Computed values

alpha-quartz SiO2 in P3221, trigonal, iridium on the silicon site, charge -2, spin 1/2, about C1 symmetry, nucleus: O with 1 Si at 1.58 Å and 1 Ir at 1.98 Å, 1.98 Å from the atom with the most spin | DD-PBE0 on HSE06 geometries | ¹⁷O isotropic hyperfine coupling constant -8.16 MHz | ¹⁷O dipolar hyperfine coupling T (A∥ = a_iso + 2T) -14.2 MHz | ¹⁷O C_Q -4.17 MHz | site spin magnetisation (Voronoi-cell integration) 0.077 electrons
monoclinic HfO2(001) slab contacted on both sides by TiN(111), Ti atom (bonded to 4 N at 2.05 to 2.11 Å and 1 O at 2.23 Å; bonded to the added N; in the electrode's outer plane) at interstitial N (1.4 Å outside the electrode's outer plane) in a stack | r²SCAN (remark: one small model of the interface) | titanium net charge from Bader partitioning of the ground-state density 1.57 e
rutile SnO2 in P42/mnm, tetragonal, defect pair of antimony on the tin site and a tin-site vacancy, -2 charge state, S = 1/2, symmetry close to C1 | r2SCAN on HSE06 geometries (remark: not fully relaxed) | spin population summed over all O atoms 1.02 electrons | spin population summed over all Sb atoms 0.00 electrons | spin population summed over all Sn atoms -0.02 electrons
ZrSiO4 in non-crystalline form, reaction Si-O + H2 → Si-H + H-O of one molecule with one Si-O bond, at one 1.61 Å bond chosen for a low-energy saddle point, where the Si under attack has 4 O neighbours and the leaving O has 1 Si and 1 Zr, its other bond lying at 126° to this one | r2SCAN+rVV10 (remark: a learned potential made the glass; other bonds change too; rough, as the saddle's unstable mode wasn't resolved; the attacked bond doesn't fully break) | change in zero-point energy from the isolated gas molecule and empty glass to the transition state 0.21 eV
additional Sn atom in carbon-doped oxide (SiCOH) with one methyl per Si atom, q = 0, mean over supercells | r2SCAN+rVV10 on r2SCAN geometries (remark: not checked against measurements; the glass is a bond-switching model; a lower path may be missing) | ΔE‡ for 10 Å migration from the lowest-energy site 2.19 eV
TiN(111), with a full layer of NH in the places of the next N, surface N atom (bonded to 3 Ti, and to Ta of the adsorbate; 0.2 Å above the adsorbate-free surface's top heavy atom) beside the adsorbed product of the step N-H* + Ta(NMe2)5 → N-Ta(NMe2)4* + HNMe2, coverage 1.08 per nm² | RPBE ΔSCF on r2SCAN+rVV10 geometries (remark: its lab check passed, but had no case like this; an idealized termination; the product may have lower forms) | N 1s core-level binding energy relative to E_F (calibrated against one experimental peak) 396.43 eV | N 1s binding energy shift relative to the substrate peak -0.79 eV
Cu in Fm-3m, cubic, free-standing 1.14 nm thick (110) film, 9 layers of atoms, upper face decorated with ordered nitrogen adatoms (5.5 nm⁻²), J ∥ [001], T = 300 K | PBEsol on rescaled r2SCAN geometries (remark: not checked against measurements) | ballistic conductance per unit width 8.67 G₀/nm | area-normalized ballistic conductance 0.593 ×10¹⁵ S/m² | ballistic conductance per unit area normalised by its bulk value 0.530 | conductivity relative to bulk at the same constant relaxation time 0.310 | G_bal/G_bal,clean along the same crystal direction 0.611
solid Fe(C17H31Si)2 (C17H31Si has SMILES CC(C)[Si]([C-]1C=CC(C)(C)C=C1)(C(C)C)C(C)C), molecular solid crystallizing in P-1, primitive cell containing 2 formula units | r2SCAN+rVV10//rev-vdW-DF2 (remark: the same calculation in rev-vdW-DF2 missed its lab check on differences between like compounds) | energy of sublimation in the static-lattice approximation 176.0 kJ/mol | latent heat of sublimation at 298 K, estimated by subtracting 2RT from the static energy 171.0 kJ/mol
the aqueous equilibrium [TaO(OH)4(H2O)]⁻ + C2H4O3 ⇌ [Ta(C2H2O3)(OH)4]⁻ + 2 H2O, ligand, in any protonation state: glycolate | r2SCAN-D4/SMD//B3LYP-D4 with 12 explicit outer waters (remark: not checked against measurements, and ωB97M-V/SMD's mean absolute error on binding constants is 2.5 log units) | log10 equilibrium constant (25 °C) 10.3
elementary step H2O* + O* → 2OH* on RuAl(110) with mixed Al/Ru termination | harmonic transition-state theory on rev-vdW-DF2 (remark: this method missed its lab check on barriers) | 200 °C forward rate constant per site at unit coverages, log10(k/s⁻¹) 9.6 | 300 °C forward rate constant per site at unit coverages, log10(k/s⁻¹) 9.9 | 400 °C forward rate constant per site at unit coverages, log10(k/s⁻¹) 10.2 | log10(k_rev/s⁻¹) at 300 °C, per site at unit coverages 7.6
monoclinic Ga2O3, defect pair of beryllium on the gallium site and zirconium on the gallium site, charge +1, spin 1/2, on the Ga site with 4 O at a mean 1.84 Å and the Ga site with 6 O at a mean 2.00 Å, about C1 symmetry, nucleus: Be with 4 O at 1.60 to 1.87 Å, part of the defect, 1.87 Å from the atom with the most spin | HSE | principal ⁹Be hyperfine coupling smallest in magnitude 0.37 MHz | middle in absolute value of the three ⁹Be principal hyperfine couplings 3.90 MHz | largest in absolute value of the three ⁹Be principal hyperfine couplings 3.98 MHz
monoclinic HfO2 in P21/c, N on O's site next to Ta on Hf's site, on the O site with 4 Hf neighbours at a mean 2.20 Å, net spin 1 μB at charge -1 and 2 μB at charge -2 | HSE (remark: the pair isn't bound at some charges) | (-2/-1) thermodynamic transition level above the valence band edge 5.54 eV | (-2/-1) thermodynamic transition level below the conduction band edge 0.18 eV
reaction TaCp2* + H* → Ta(Cp)* + CpH* on N-terminated ε-TaN(10-11) | RPBE//rev-vdW-DF2 (remark: this method puts whole depositions too far uphill) | reaction energy with each species adsorbed separately 0.22 eV
the reaction SiH3Cl* → SiH3* + Cl* on Si-terminated tetragonal MoSi2(112) precovered with 1.8 C6H6 per nm², 1.65 nm² cell | rev-vdW-DF2 (remark: not checked against measurements; an adsorbed state may be short-lived) | reaction energy with each species adsorbed separately -0.83 eV
gaseous MoF5(SMe), name: pentafluoro(methanethiolato)molybdenum | binary-encounter-Bethe (BEB) theory on G0W0 levels//ωB97X-D3(BJ) (remark: not checked against measurements) | Maxwellian EII rate coefficient at kT_e = 2 eV 1.5e-16 m³/s | Maxwellian EII rate coefficient at kT_e = 3 eV 1.6e-15 m³/s | Maxwellian EII rate coefficient at kT_e = 5 eV 1.3e-14 m³/s | Maxwellian EII rate coefficient at kT_e = 10 eV 8.5e-14 m³/s
Si(100)-(2×1), with one F on each dimer atom, surface Si atom (bonded to 3 Si, and to N of the adsorbate; 1.4 Å below the adsorbate-free surface's top heavy atom) beside reacted Ta(NMe2)5 (split into C8H24FN4Ta (with F from the slab, with no bond to the surface) and C2H6N (on Si)), coverage 0.85 per nm² | HSE06 ΔSCF on r2SCAN+rVV10 geometries (remark: its lab check passed, but had no case like this; other products may be lower; less sure, as electrons probably drifted into a level that the hole pulls down) | binding energy E_b of the silicon 2p3/2 level with respect to the vacuum level of the surface without adsorbates (calibrated to one measured line) 106.35 eV | Si 2p3/2 binding energy shift relative to the substrate peak 0.63 eV
reaction Ru(cymene)(tmm)* → Ru(tmm)* + cymene* on Ru(0001) precovered with 1.9 tmm per nm², 1.59 nm² cell, cymene: p-cymene, tmm: trimethylenemethane | r2SCAN+rVV10//rev-vdW-DF2 (remark: the same calculation in rev-vdW-DF2 missed its lab check on clean surfaces' barriers; DFT didn't follow the whole path; it binds differently on the clean surface; the clean surface's value is doubtful) | change in transition-state energy from the clean surface, with both energies relative to the gas 1.61 eV
gas-phase DEA reaction BCl2(NiPr2) + e⁻ → BCl(NiPr2)⁻ + Cl | ωB97M-V//ωB97X-D3(BJ) (remark: not checked against measurements) | reaction threshold energy from thermochemistry at 0 K 4.56 eV
stack of ZrO2 (monoclinic, (010) orientation) between TiN(001) electrodes with its oxygen content raised by 5.5 atoms/nm², N atom (bonded to 6 Ti at 2.09 to 2.14 Å; 3.1 Å from the defect's centre; 4.3 Å into the electrode from the electrode's outer plane) at an N vacancy (4.3 Å into the electrode from the electrode's outer plane) in a stack | r2SCAN ΔSCF (remark: atoms' shifts narrowly missed their lab check; one small model of the interface) | N 1s BE (vs. E_F, calibrated to one measured line) 397.32 eV | N 1s core-level shift relative to the mean binding energy inside the defect-free electrode 0.15 eV
m-ZrO2, defect pair of calcium on the zirconium site and nitrogen on the oxygen site, charge +2, spin 1/2, on the O site with 3 Zr at a mean 2.09 Å, about C1 symmetry, nucleus: Zr with 7 O at 2.04 to 2.49 Å, 3.41 Å from the atom with the most spin | HSE (remark: the isotropic part lacks core polarization) | b(⁹¹Zr) (axial hf coupling, A∥ = a + 2b) -1.47 MHz
the reaction hfac* + H2O* → Hhfac* + OH* on Rh(100), Hhfac: hexafluoroacetylacetone (enol), hfac: hexafluoroacetylacetonate | RPBE//rev-vdW-DF2 (remark: not checked against measurements) | reaction energy with each species adsorbed separately -0.10 eV
amorphous indium gallium zinc oxide with an atomic ratio of In:Ga:Zn = 3:2:1, O atom (bonded to 2 In and 1 Zn; 3.96 Å from the defect) at an O vacancy holding one H (charge +1; as H on metal; the missing O was bonded to 1 In, 1 Ga and 2 Zn; nearest metals In at 2.0 Å, Zn at 2.1 Å, Zn at 2.3 Å, Ga at 2.5 Å and In at 3.6 Å) | LAK on r2SCAN geometries (remark: such values missed their lab check; a learned potential made the glass; includes a lasting rearrangement of the glass) | C_Q(¹⁷O) 3.73 MHz
luzonite Ga3AlAs4, silicon on the arsenic site, alloy with an ordered atomic arrangement | r2SCAN with HSE06 band edges (remark: this method missed its lab check) | highest stable charge state 0.00 e | lowest stable charge state q -1 e
IrAl in Pm-3m, cubic, vacancy-assisted tin migration, substitutional on the Al site, paired with V_Al | RPBE on r2SCAN geometries (remark: not checked against measurements; an upper bound; activation energies built on it missed their lab check) | migration barrier in all three dimensions 1.97 eV | energy of the highest solute–vacancy exchange transition state above the lowest-energy solute–vacancy pair 1.82 eV